First-principles data

We ran HSE06+D3(BJ) on C22H15F2O6P [P1] (remark: doubtful: it includes the strain energy of another functional's geometry) and found that its formation energy from the elements is -0.36 eV atom⁻¹. When Rh4Co2In2BC [I4/mmm, no. 139] is calculated with vdW-DF-C09, the magnetic moment is 0.10 μ_B/atom. We ran SevenNet-l3i5 (machine-learned potential) on Ca2LaLuCu2Se6 [Pm] and found that its volume is 25.0 Å³/atom. We ran LDA on C34H44 [P-1, no. 2] (pressure: 0.5 GPa) and found that its computed bandgap energy is 1.48 eV.